Calculated properties

pristine hexagonal La₂O₃(0001), surface O atom (bonded to H and 3 La; 0.4 Å above the adsorbate-free surface's top heavy atom) beside reacted acetylacetone (enol) (split into C5H7O2 (on La) and H (on O)), 0.83 nm⁻² coverage by r²SCAN on r²SCAN+rVV10 geometries (remark: other products may be lower; a little less sure, as it converged slowly) -> O Bader charge (core-hole state, incl. hole charge) -0.84 e
monoclinic HfO2 (space group P21/c), Lu on Hf's site next to S on O's site, charge -1, on the O site with 3 Hf at 2.04 to 2.14 Å by r2SCAN meta-GGA -> Bader charge of one O atom 2.2 Å from the defect center (lower value of the 2 types at that distance) -1.37 e, O QTAIM charge (single atom, 2.2 Å from the defect centre, higher-valued of 2 site types there) -1.31 e, net Bader charge of one oxygen atom located 2.3 Å from the centre of the defect -1.35 e, net Bader charge of one oxygen atom located 2.6 Å from the centre of the defect -1.31 e, net Bader charge of one hafnium atom located 2.7 Å from the centre of the defect 2.55 e, net Bader charge of one hafnium atom located 2.8 Å from the centre of the defect 2.54 e